Computed values

According to PBEsol, ordered Ga0.2Al0.8N (R3m) has a lowest optical phonon at the zone centre (negative if imaginary) of 109.2 cm⁻¹, a mean electronic relative permittivity of 4.859, a long-wavelength refractive index (mean over directions) of 2.204 and a birefringence (extraordinary less ordinary index) of -0.003.

At the PBEsol level, ordered PtGe0.5Si0.5 (Pmc21) (under uniaxial strain of +0.8% in the [100] direction) shows a lattice constant a of 3.682 Å, a lattice constant b of 6.010 Å, a lattice constant c of 5.646 Å, a density of 13.05 g/cm³, a mean distance to the nearest neighbour of 2.440 Å and a shortest distance from Pt to its first shell of neighbours of 2.402 Å.

At the vdW-DF-C09 level, ordered W0.5Mo0.5O3 (Cmm2) (under uniaxial strain of +2% in the [100] direction) (remark: doubtful) shows an electron effective mass of 0.47 m_e.

At the PBEsol level, ordered W0.375Mo0.625N (P-3m1) (under uniaxial strain of -2% in the [1-100] direction) shows a calculated band gap of 0.0 eV.

According to PBEsol, ordered Si0.25Ge0.75 (P-4m2) (-3% (001) biaxial strain) has a lattice constant a of 3.848 Å, a lattice constant c of 5.722 Å, a density of 4.822 g/cm³, a mean distance to the nearest neighbour of 2.388 Å, a shortest distance from Ge to its first shell of neighbours of 2.378 Å and a longest distance from Ge to its first shell of neighbours of 2.417 Å.

According to LDA, zinc-blende SiGe (F-43m) has a volume of 21 Å³/atom.

At the r2SCAN level, ordered Sc0.25Al0.75N (Cm) shows a density of 3.334 g/cm³, a mean distance to the nearest neighbour of 1.914 Å, a lattice constant a of 10.05 Å, a lattice constant b of 6.452 Å, a lattice constant c of 7.515 Å and a β of the conventional cell of 131.9 °.

According to GFN1-xTB (tight binding), AlB5N6 (R3) (pressurized to 6 GPa) (remark: doubtful) has an electron effective mass of 2.27 m_e.